First-principles data

According to LC-ωPBE-D3(BJ)/SMD//B3LYP-D4 with no outer waters, ligand exchange between [TaO(C₂H₄NO₂)(OH)₃]⁻ and C₂H₅NO₂ yielding [TaO(C₂H₄NO₂)₂(OH)₂]⁻ and H₂O in aqueous solution (ligand, in any protonation state: glycinate) (remark: not checked against measurements, and ωB97M-V/SMD's mean absolute error on binding constants is 9.3 log units) has a decimal logarithm of the equilibrium constant K at 25 °C of -0.4.
At the HSE level, a lithium interstitial complexed with an iron-for-gallium substitution in monoclinic gallia (charge-state-specific ground-state geometry) (remark: the pair may not be bound; the supercell may bias an open shell's anisotropy; not checked against measurements) shows a lowest principal elastic dipole moment at charge +2 and E_F = E_v (positive sign: defect expands the lattice) of 0.0 eV, an intermediate principal value of the elastic dipole tensor (positive = expansive) for charge state +2, Fermi level at the VBM of 6.3 eV and a largest eigenvalue of the defect force-dipole tensor at charge +2, with the Fermi level at the valence band edge (positive when the defect expands the lattice) of 9.7 eV.